formula  case  functional  remark  energy with respect to surface-adsorbed O [eV]
subsurface interstitial O under the Rh(100) surface  the most weakly bound atom of an adsorbed layer of 5.2 O atoms/nm² (3 per cell), with the others left on the surface, most stable site up to 2.15 Å deep  rev-vdW-DF2  this method missed its lab check on pure metals  1.43